LDA predicts that Ge<sub>3</sub>Si<sub>5</sub> (Cmm2, No. 35) (at p = 4 GPa) has a computed minimum direct energy gap of 0.296 eV.

r²SCAN gives Ca<sub>3</sub>In (Fm-3m, No. 225) a DOS within ~0.2 eV of E<sub>F</sub> of 0.668 states/eV per atom and an avg. Fermi velocity v<sub>F</sub> of 4.186 10⁵ m/s.

PBEsol predicts that Cu<sub>3</sub>Mn (Pmmm, No. 47) (+1.5% (001) biaxial strain) has an atomic volume of 12.0 A^3/atom.

PBEsol predicts that Ir<sub>2</sub>Sn (P6<sub>3</sub>/mmc, No. 194) (at p = 10 GPa) has an atomic volume of 15.5 A^3/atom.